Compound & Symmetry & System & Method & Result \\
\hline
AuIn4 & Ccce, orthorhombic & (010) plane strained biaxially by -2% & r²SCAN & volume 25 Å³ per atom \\
TiSiO4 & F-43m, cubic & - & r²SCAN & Hill-averaged Poisson ratio 0.394; aggregate compressional wave velocity VP 9.150 km/s; polycrystalline transverse sound velocity 3.824 km/s; elastic Debye temperature θD 470.9 K \\